Computed values

[DFT-r2SCAN] monoclinic ordered Hf1.5Zr0.5N (space group C2/m, No. 12), osmium dissolved at low concentration: dissolution energy of osmium = 1.63 eV, Os solution enthalpy at saturation = 3.05 eV, Os-induced volume change per dopant atom = 18.2 Å³
[DFT-r2SCAN] tetragonal Ti3WC4 (space group I4/mmm, No. 139): ΔH_f = -0.79 eV/atom
[r2SCAN+rVV10] Bi3Sb (space group R3m): ΔH_f = 0.00 eV/atom
[DFT-HSE06] Sr2PbTeO6 (space group C2/m): ΔH_f = -1.90 eV/atom
[DD-RSH-CAM with spin-orbit coupling] Ba2HfO4 (space group I4/mmm): theoretical DD-RSH-CAM direct–fundamental gap difference E_g,dir − E_g = 0.13 eV
[HSE06 with spin-orbit coupling where it matters, at 300 K] GaAlAsP (space group I212121): hole density-of-states effective mass (HSE06) = 0.81 m₀
[DFT-r2SCAN] tetragonal Ba2TiSi2O8 (space group P4bm, No. 100): G = 41 GPa, Young's modulus = 106 GPa [experiment: shear modulus = 42.1 GPa (fresnoite, 298 K, isotropic average, constant electric field)]
[r2SCAN+rVV10] orthorhombic Mn2B3 (space group Cmcm, No. 63): equilibrium crystal shape (ECS) elongation = 1.08, flatness of the equilibrium crystal shape = 1.06, Wulff-averaged surface energy = 2.39 J m⁻², ΔE_f (5 nm particle) = -0.218 eV/atom, degree of sphericity of the equilibrium crystal habit = 0.91
[DFT-r2SCAN] rhombohedral B6As (boron subarsenide) (space group R-3m, No. 166): volume = 9.2 Å³/atom
[r2SCAN+rVV10] rhombohedral Sc4SiS2 (space group R-3m, No. 166): volume = 19.8 Å³/atom
[PBE0] rhombohedral MgHfO3 (magnesium hafnate) (space group R3c, No. 161): ΔH_f = -3.29 eV/atom
[the study of a defect (r2SCAN+rVV10, against HSE06's band edges)] β-SnS (space group Cmcm), interstitial Ga: defect formation energy at mid-gap under the most favorable growth conditions = 1.98 eV, interstitial E_f at E_F = E_g/2 (elemental chemical potential) = 1.33 eV